{"formula": "SmCrO4", "sg": "I4122, No. 98", "xc": "r2SCAN+U", "total moment (4f moments not included) [μB per formula unit]": 1, "non-4f contribution to the magnetisation [T]": 0.14}
{"formula": "BaNd2MnS5", "sg": "I4/mcm, No. 140", "xc": "r²SCAN", "total moment (4f moments not included) [μB per formula unit]": 0.00}
{"formula": "Ba3Tm2ReO9", "sg": "P-3m1, No. 164", "xc": "r²SCAN", "remark": "4f levels left out", "total moment (4f moments not included) [μB per formula unit]": 1, "non-4f contribution to the magnetisation [T]": 0.052, "Fermi-level spin polarization in percent (4f moments excluded)": 100}
{"formula": "Tm3CuO6", "sg": "P-1, No. 2", "xc": "r²SCAN", "total moment (4f moments not included) [μB per formula unit]": 0.00}
{"formula": "NdMn4Al8", "sg": "I4/mmm, No. 139", "xc": "r²SCAN", "total moment (4f moments not included) [μB per formula unit]": 0.00}
{"formula": "ErCrTeO6", "sg": "P-31c, No. 163", "xc": "r2SCAN+U", "total moment (4f moments not included) [μB per formula unit]": 0.00}
{"formula": "Pm6ReO12", "sg": "R-3, No. 148", "xc": "r²SCAN", "total moment (4f moments not included) [μB per formula unit]": 1, "non-4f contribution to the magnetisation [T]": 0.041}
{"formula": "Er2Ru2O7", "sg": "Fd-3m, No. 227", "xc": "r²SCAN", "total moment (4f moments not included) [μB per formula unit]": 0.00}
{"formula": "DyCo4B4", "sg": "P42/nmc, No. 137", "xc": "r²SCAN", "total moment (4f moments not included) [μB per formula unit]": 0.00}
{"formula": "ErFe6Ge6", "sg": "P6/mmm, No. 191", "xc": "r²SCAN", "total moment (4f moments not included) [μB per formula unit]": 0.00}
{"formula": "Na2Pr4O2Cl9", "sg": "P21/m", "xc": "r²SCAN", "total moment (4f moments not included) [μB per formula unit]": 1, "non-4f contribution to the magnetisation [T]": 0.027}
{"formula": "TmFe6Ge6", "sg": "Immm, No. 71", "xc": "r²SCAN", "total moment (4f moments not included) [μB per formula unit]": 0.00}
{"formula": "K2SmPuTe4", "sg": "P2/m, No. 10", "xc": "r2SCAN+rVV10", "total moment (4f moments not included) [μB per formula unit]": 0.00}
{"formula": "NdMnGeH", "sg": "P4/nmm, No. 129", "xc": "r²SCAN", "total moment (4f moments not included) [μB per formula unit]": 0.00}
{"formula": "SmFe2Ga8", "sg": "Pbam, No. 55", "xc": "r²SCAN", "total moment (4f moments not included) [μB per formula unit]": 0.00}
{"formula": "T′-Pr2CuO4", "sg": "I4/mmm, No. 139", "xc": "r²SCAN", "total moment (4f moments not included) [μB per formula unit]": 0.00}
{"formula": "Ba2TmMoO6", "sg": "I4/mmm, No. 139", "xc": "r2SCAN+U", "total moment (4f moments not included) [μB per formula unit]": 0.00}
{"formula": "PrCrB4", "sg": "Pbam", "xc": "r²SCAN", "total moment (4f moments not included) [μB per formula unit]": 0.00}
{"formula": "PrCoIn5", "sg": "P4/mmm, No. 123", "xc": "r²SCAN", "total moment (4f moments not included) [μB per formula unit]": 0.00}
{"formula": "Pr2Cu2O5", "sg": "Pbam", "xc": "r²SCAN", "total moment (4f moments not included) [μB per formula unit]": 0.00}
{"formula": "Dy5Rh2O12", "sg": "C2/m", "xc": "r²SCAN", "remark": "4f levels left out", "total moment (4f moments not included) [μB per formula unit]": 3, "non-4f contribution to the magnetisation [T]": 0.14, "Fermi-level spin polarization in percent (4f moments excluded)": -100}
{"formula": "Rb2Er2PaS6", "sg": "C2/m, No. 12", "xc": "r2SCAN+rVV10", "total moment (4f moments not included) [μB per formula unit]": 1, "non-4f contribution to the magnetisation [T]": 0.036}
{"formula": "Tb3Al", "sg": "Pm-3m, No. 221", "xc": "r²SCAN", "total moment (4f moments not included) [μB per formula unit]": 0.72, "non-4f contribution to the magnetisation [T]": 0.078, "Fermi-level spin polarization in percent (4f moments excluded)": 5}
{"formula": "TbFe6Ge6", "sg": "Cmcm, No. 63", "xc": "r²SCAN", "total moment (4f moments not included) [μB per formula unit]": 0.00}